{"formula": "BaZr₄N₆", "sg": "Cmcm, orthorhombic", "xc": "DFT-r2SCAN", "mean Bader basin volume (Ba) [Å³]": 21.0, "mean Bader basin volume (Zr) [Å³]": 11.2, "mean Bader basin volume (N) [Å³]": 14.6}
{"formula": "AgIrO₃", "sg": "P1̄, triclinic", "xc": "DFT-r2SCAN", "mean Bader basin volume (Ag) [Å³]": 18.4, "mean Bader basin volume (Ir) [Å³]": 11.8, "mean Bader basin volume (O) [Å³]": 11.9}
{"formula": "Li₂MgRhO₄", "sg": "P2/m, monoclinic", "xc": "DFT-r2SCAN", "mean Bader basin volume (Li) [Å³]": 3.0, "mean Bader basin volume (Mg) [Å³]": 4.3, "mean Bader basin volume (Rh) [Å³]": 10.8, "mean Bader basin volume (O) [Å³]": 12.9}
{"formula": "LaPd₂Au₂Zn", "sg": "Cmmm, orthorhombic", "xc": "DFT-r2SCAN", "mean Bader basin volume (La) [Å³]": 21.6, "mean Bader basin volume (Pd) [Å³]": 19.7, "mean Bader basin volume (Au) [Å³]": 20.4, "mean Bader basin volume (Zn) [Å³]": 13.2}
{"formula": "La6Te3SeS2", "sg": "C2/m", "xc": "r2SCAN+rVV10", "mean Bader basin volume (La) [Å³]": 24.0, "mean Bader basin volume (Te) [Å³]": 41.5, "mean Bader basin volume (Se) [Å³]": 32.1, "mean Bader basin volume (S) [Å³]": 28.8}
{"formula": "Ba₄S", "sg": "Pm3̄m, cubic", "xc": "r2SCAN+rVV10", "mean Bader basin volume (Ba) [Å³]": 53.2, "mean Bader basin volume (S) [Å³]": 37.6}
{"formula": "BaRhZn₃", "sg": "C2/m, monoclinic", "xc": "DFT-r2SCAN", "mean Bader basin volume (Ba) [Å³]": 28.9, "mean Bader basin volume (Rh) [Å³]": 22.9, "mean Bader basin volume (Zn) [Å³]": 19.1}
{"formula": "ZrAu₃Zn₆", "sg": "P2₁/m, monoclinic", "xc": "DFT-r2SCAN", "mean Bader basin volume (Zr) [Å³]": 15.4, "mean Bader basin volume (Au) [Å³]": 22.4, "mean Bader basin volume (Zn) [Å³]": 13.9}
{"formula": "K₂SCl₄", "sg": "I4/mmm, tetragonal", "xc": "r2SCAN+rVV10", "mean Bader basin volume (K) [Å³]": 20.6, "mean Bader basin volume (S) [Å³]": 23.6, "mean Bader basin volume (Cl) [Å³]": 31.3}
{"formula": "Sc₂ZnAl₂", "sg": "C2/m, monoclinic", "xc": "DFT-r2SCAN", "mean Bader basin volume (Sc) [Å³]": 13.0, "mean Bader basin volume (Zn) [Å³]": 25.0, "mean Bader basin volume (Al) [Å³]": 22.3}
{"formula": "Na₃BiPu₂Te₆", "sg": "C2/m, monoclinic", "xc": "r2SCAN+rVV10", "mean Bader basin volume (Na) [Å³]": 10.2, "mean Bader basin volume (Bi) [Å³]": 26.1, "mean Bader basin volume (Pu) [Å³]": 23.4, "mean Bader basin volume (Te) [Å³]": 47.7}
{"formula": "Li5Cr2V5O12", "sg": "P1", "xc": "r2SCAN+U", "mean Bader basin volume (Li) [Å³]": 2.8, "mean Bader basin volume (Cr) [Å³]": 7.5, "mean Bader basin volume (V) [Å³]": 8.3, "mean Bader basin volume (O) [Å³]": 12.0}